{"formula": "one adsorbed W atom on an Os(0001) substrate", "xc": "r2SCAN+rVV10", "shortest distance to an Os atom at the most stable adsorption site [Å]": 2.39, "elevation above the unadsorbed surface's outermost atom at the energetically lowest site [Å]": 1.79, "Bader charge at the lowest-energy site [e]": 0.55, "adatom local spin magnetic moment, magnitude, by Hirshfeld analysis at the energetically most favourable site [μB]": 0.00, "hcp−fcc hollow-site energy difference [eV]": -0.466}